Calculated properties

DFT (PBEsol) gives hexagonal WSi$_2$ a mass per unit volume of 9.945 g/cm3, a mean NN distance of 2.564 Å, a lattice constant a of 4.583 Å, a c-axis lattice parameter of 6.611 Å and an average distance from the W site to its 10 nearest neighbors of 2.618 Å. Measurements on it find a density of 10.12 g/cm³ (CrSi2 type (C40), X-ray density) and a = 4.614, c = 6.414 Å (hexagonal). r2SCAN meta-GGA predicts that TiW2N3 (I4/mmm) has a mass per unit volume of 12.37 g/cm3, a mean NN distance of 2.099 Å, a lattice constant a of 2.864 Å, a c-axis lattice parameter of 14.98 Å and an average distance from the Ti site to its 6 nearest neighbors of 2.305 Å. DFT (PBE) gives rock-salt ZnO a mass per unit volume of 6.661 g/cm3, a mean NN distance of 2.165 Å, a lattice constant a of 4.329 Å and an average distance from the Zn site to its 6 nearest neighbors of 2.165 Å. In experiments on ZnO (Fm-3m), the density is 6.91 g/cm³ (rock salt) and a = 4.275 Å (rocksalt, powder, 298 K, quenched to 1 bar, X-ray diffraction). r2SCAN+D3(BJ) predicts that cubic GeI$_4$ (P-43m) has a mass per unit volume of 4.261 g/cm3, a mean NN distance of 2.517 Å, a lattice constant a of 6.092 Å and an average distance from the Ge site to its 4 nearest neighbors of 2.517 Å. Experiment gives GeI4 (cubic, Pa-3) a density of 4.322 g/cm³ (299 K). PBE+D3(BJ) gives SnWS2Se2 (P-6m2) a mass per unit volume of 6.999 g/cm3, a mean NN distance of 2.609 Å, a lattice constant a of 3.307 Å, a c-axis lattice parameter of 13.14 Å and an average distance from the Sn site to its 6 nearest neighbors of 2.775 Å. DFT (PBEsol) predicts that triclinic WNbTa$_2$Se$_8$ (P-1) has a mass per unit volume of 8.475 g/cm3, a mean NN distance of 2.527 Å, a lattice constant a of 5.723 Å, a b of 6.728 Å, a c-axis lattice parameter of 7.286 Å and an average distance from the Se site to its 3 nearest neighbors of 2.545 Å. DFT (PBEsol) gives orthorhombic Mg$_2$LiO$_4$ (Imma) a mass per unit volume of 2.924 g/cm3, a mean NN distance of 1.979 Å, a lattice constant a of 4.276 Å, a b of 6.632 Å, a c-axis lattice parameter of 9.574 Å and an average distance from the Mg site to the atoms in its nearest-neighbour shell of 2.024 Å. DFT (PBEsol) gives orthorhombic Pb$_2$Cs$_2$H$_3$Br$_3$ (Pmm2) a mass per unit volume of 4.538 g/cm3, a mean NN distance of 2.619 Å, a lattice constant a of 4.747 Å, a b of 7.477 Å, a c-axis lattice parameter of 9.514 Å and an average distance from the H site to its 2 nearest neighbors of 2.288 Å. rev-vdW-DF2 predicts that Sn4S2SeTe (Pmm2) has a mass per unit volume of 5.749 g/cm3, a mean NN distance of 2.712 Å, a lattice constant a of 4.271 Å, a b of 4.297 Å, a c-axis lattice parameter of 11.73 Å and an average distance from the Sn site to the atoms in its nearest-neighbour shell of 2.929 Å. DFT-LDA predicts that tetragonal RuZrPb$_2$O$_6$ (P4/mmm) has a mass per unit volume of 9.082 g/cm3, a mean NN distance of 2.142 Å, a lattice constant a of 3.998 Å, a c-axis lattice parameter of 8.036 Å and an average distance from the Ru site to its 6 nearest neighbors of 1.982 Å. PBE+D3(BJ) gives hexagonal GaBNP (P-6m2) a mass per unit volume of 3.494 g/cm3, a mean NN distance of 1.849 Å, a lattice constant a of 3.202 Å, a c-axis lattice parameter of 6.720 Å and an average distance from the Ga site to its 3 nearest neighbors of 1.849 Å. DFT (PBE) predicts that trigonal GeSi$_7$C$_8$ (P3m1) has a mass per unit volume of 3.518 g/cm3, a mean NN distance of 1.905 Å, a lattice constant a of 3.121 Å, a c-axis lattice parameter of 20.44 Å and an average distance from the Ge site to its 4 nearest neighbors of 1.960 Å. DFT-LDA gives trigonal Hg$_6$S$_2$Se$_3$Te (P3m1) a mass per unit volume of 8.188 g/cm3, a mean NN distance of 2.584 Å, a lattice constant a of 4.266 Å, a c-axis lattice parameter of 21.00 Å and an average distance from the Hg site to its 4 nearest neighbors of 2.620 Å. DFT (PBEsol) predicts that orthorhombic Sn$_2$CuNi (Pmma) has a mass per unit volume of 8.565 g/cm3, a mean NN distance of 2.544 Å, a lattice constant a of 5.021 Å, a b of 3.983 Å, a c-axis lattice parameter of 6.974 Å and an average distance from the Ni site to its 8 nearest neighbors of 2.565 Å. DFT (PBEsol) gives β-tin Ge a mass per unit volume of 6.575 g/cm3, a mean NN distance of 2.646 Å, a lattice constant a of 5.102 Å, a c-axis lattice parameter of 2.819 Å and an average distance from the Ge site to its 6 nearest neighbors of 2.704 Å. Measurements on Ge (cubic, Fd-3m) find a density of 5.323 g/cm³ (298 K). DFT-LDA gives orthorhombic Hf$_2$SrCaO$_6$ (Amm2) a mass per unit volume of 7.211 g/cm3, a mean NN distance of 2.088 Å, a lattice constant a of 8.075 Å, a b of 5.691 Å, a c-axis lattice parameter of 5.820 Å and an average distance from the Ca site to its 12 nearest neighbors of 2.866 Å. DFT-LDA gives rhombohedral Al$_7$Tl (R-3m) a mass per unit volume of 4.616 g/cm3, a mean NN distance of 2.809 Å, a lattice constant a of 2.940 Å, a c-axis lattice parameter of 56.69 Å and an average distance from the Tl site to its 12 nearest neighbors of 3.106 Å. DFT (PBEsol) predicts that HfAu2 (I4/mmm) has a mass per unit volume of 17.75 g/cm3, a mean NN distance of 2.869 Å, a lattice constant a of 3.518 Å, a c-axis lattice parameter of 8.657 Å and an average distance from the Hf site to its 10 nearest neighbors of 2.879 Å. In experiments on it, a = 3.52 Å (MoSi2 type). DFT (PBE) predicts that orthorhombic MnGe$_3$S$_2$Se$_2$ (Imm2) has a mass per unit volume of 4.943 g/cm3, a mean NN distance of 2.616 Å, a lattice constant a of 5.488 Å, a b of 5.522 Å, a c-axis lattice parameter of 10.97 Å and an average distance from the Mn site to its 5 nearest neighbors of 2.708 Å. r2SCAN meta-GGA predicts that monoclinic ZnMgSe$_2$ (Cm) has a mass per unit volume of 4.198 g/cm3, a mean NN distance of 2.485 Å, a lattice constant a of 7.120 Å, a b of 12.32 Å, a c-axis lattice parameter of 6.697 Å and a lattice angle β of the conventional cell of 90.01 deg. DFT (PBEsol) predicts that rhombohedral In (R-3m) has a mass per unit volume of 7.438 g/cm3, a mean NN distance of 3.260 Å, a lattice constant a of 3.362 Å and a c-axis lattice parameter of 7.856 Å. In the lab, In (A6, I4/mmm) shows a density of 7.31 g/cm³ (298 K). DFT (PBE) predicts that orthorhombic Bi$_3$Zr$_2$Sr$_2$Cl$_3$ (Amm2) has a mass per unit volume of 5.444 g/cm3, a mean NN distance of 2.867 Å, a lattice constant a of 6.381 Å, a b of 7.369 Å, a c-axis lattice parameter of 14.15 Å and an average distance from the Bi site to the atoms in its nearest-neighbour shell of 3.009 Å. DFT (PBEsol) gives hexagonal PbLiMg$_{10}$ (P-62m) a mass per unit volume of 2.794 g/cm3, a mean NN distance of 3.145 Å, a lattice constant a of 5.501 Å, a c-axis lattice parameter of 10.37 Å and an average distance from the Li site to its 12 nearest neighbors of 3.156 Å. DFT (PBE) predicts that monoclinic AlInN$_2$ (Cm) has a mass per unit volume of 5.372 g/cm3, a mean NN distance of 1.974 Å, a lattice constant a of 12.23 Å, a b of 3.332 Å, a c-axis lattice parameter of 5.822 Å and a lattice angle β of the conventional cell of 117.7 deg.